First-principles data

Ti2Au (I4/mmm), (001) surface, 22.3 Å film
functional: HSE03
DOS near E_F (about ±0.2 eV): 0.860 states/eV per atom

hexagonal Sc2ZrO (scandium zirconium oxide) (P6_3/mmc), (10-10) surface plane, d_slab = 5.4 Å
functional: GGA-PBEsol
remark: doubtful: the average over energy may be far from the value at the Fermi level itself, and can even change the other way
DOS near E_F (about ±0.2 eV): 1.036 states/eV per atom

hexagonal Nb2IrAl3 intermetallic (P6_3/mmc), (10-10) surface plane, d_slab = 4.5 Å
functional: r²SCAN
remark: doubtful
DOS near E_F (about ±0.2 eV): 1.130 states/eV per atom

hexagonal Ni7Cu2 intermetallic (P-62m), (10-10) surface plane, d_slab = 11.7 Å
functional: GGA-PBEsol
DOS near E_F (about ±0.2 eV): 1.590 states/eV per atom
degree of spin polarisation around E_F: -76.95 %
maximum local spin moment: 0.753 Bohr magnetons

hexagonal ZrCuAl intermetallic (P-62m), (10-10) surface plane, d_slab = 22.7 Å
functional: GGA-PBEsol
DOS near E_F (about ±0.2 eV): 0.642 states/eV per atom

AuCu3In (Imma), (100) surface, 8.2 Å film
functional: r²SCAN
DOS near E_F (about ±0.2 eV): 0.311 states/eV per atom

tetragonal SrRhGa intermetallic (P4/nmm), (1 0 0) surface plane, d_slab = 13.1 Å
functional: HSE
remark: doubtful
DOS near E_F (about ±0.2 eV): 0.419 states/eV per atom

orthorhombic AlSn4 intermetallic (Ccce)
functional: r²SCAN
remark: doubtful
DOS near E_F (about ±0.2 eV): 0.465 states/eV per atom

tetragonal Y2CoAl intermetallic (P4/mmm), (1 1 0) surface plane, d_slab = 4.8 Å
functional: PBEsol+SOC
DOS near E_F (about ±0.2 eV): 1.339 states/eV per atom
maximum local spin moment: 0.929 Bohr magnetons
largest orbital moment magnitude on any atom: 0.083 Bohr magnetons

hexagonal Mg4Pt2InAl intermetallic (P-6m2), (11-20) surface plane, d_slab = 4.5 Å
functional: HSE
DOS near E_F (about ±0.2 eV): 0.546 states/eV per atom

RhPd5 (P4/mmm), (110) surface, 7.7 Å film
functional: GGA-PBEsol
remark: doubtful
DOS near E_F (about ±0.2 eV): 2.018 states/eV per atom

tetragonal TiW4 intermetallic (I4/m)
functional: r²SCAN+SOC
DOS near E_F (about ±0.2 eV): 0.570 states/eV per atom

TaReSi (P-62m)
functional: MS1
DOS near E_F (about ±0.2 eV): 0.661 states/eV per atom

monoclinic Ti3TaNb intermetallic (C2/m), (1 1 0) surface plane, d_slab = 12.8 Å
functional: r²SCAN
DOS near E_F (about ±0.2 eV): 1.452 states/eV per atom

tetragonal Ba4Mg5Y intermetallic (P4/mmm), (1 1 0) surface plane, d_slab = 8.7 Å
functional: GGA-PBEsol
DOS near E_F (about ±0.2 eV): 1.291 states/eV per atom

In3NAsSb (Cm)
functional: HSE
DOS near E_F (about ±0.2 eV): 0.065 states/eV per atom